DFT results

compound	case	functional	remark	common logarithm of the defect's diffusion coefficient in cm² s⁻¹, charge state +1, 100 °C	common logarithm of the defect's diffusion coefficient in cm² s⁻¹, charge state +1, 200 °C	common logarithm of the defect's diffusion coefficient in cm² s⁻¹, charge state +1, 300 °C	common logarithm of the defect's diffusion coefficient in cm² s⁻¹, charge state +1, 400 °C
interstitial H in amorphous In-Ga-Zn oxide (In:Ga:Zn = 1:3:2)	168-atom sample no. 7	DD-PBE0 + transition-state theory with r2SCAN prefactors	a learned potential made the glass; the activation energy is too high, to judge by measurements	-16.3	-13.2	-11.3	-9.9
hydrogen interstitial (H_i) in a-In-Ga-Zn-O with In:Ga:Zn = 1:3:6	N = 154 atoms, sample 6	HISS + transition-state theory with r2SCAN prefactors	a learned potential made the glass; the activation energy is too high, to judge by measurements	-15.4	-12.3	-10.3	-8.9
interstitial H in amorphous In-Ga-Zn oxide (In:Ga:Zn = 3:1:2)	168-atom sample no. 1	DD-PBE0 + transition-state theory with r2SCAN prefactors	a learned potential made the glass; the activation energy is too high, to judge by measurements	-15.0	-12.4	-10.7	-9.5
H at an interstitial site in amorphous Ga-Zn oxide (Ga:Zn = 1:5 at. ratio)	N = 150 atoms, sample 3	HSE06 + transition-state theory with r2SCAN prefactors	a learned potential made the glass; the activation energy is too high, to judge by measurements	-14.5	-11.7	-10.0	-8.8